Task: estimate the LDA result for the tin iodide SnI₂ (R-3m).
Answer: theoretical band gap 1.45 eV
As measured, SnI2 (C2/m) has a band gap of 2.4 eV.

Task: estimate the GGA-PBEsol result for the strontium indium aluminum telluride SrInAlTe₄ (P4/nbm) (remark: doubtful).
Answer: orientationally averaged electronic relative permittivity ε_r,∞ 9.315 and n_∞ (orientational average) 3.052

Q: What does PBE0 give for the indium gallium antimonide In₂Ga₅Sb₇ (R3m)?
A: The theoretical band gap is 0.84 eV.

Q: What does PET-OMat-S (machine-learned potential) give for monoclinic WO₃ (P2₁/c) (remark: doubtful)?
A: The lowest zone-center optical phonon frequency (negative if imaginary) is -85.01 1/cm.